Calculated properties

Within DFT (PBEsol), Ag4Al5 (100) (I4/mmm, #139) (4.3 Å film) is found to have a calculated band gap of 0.00 eV.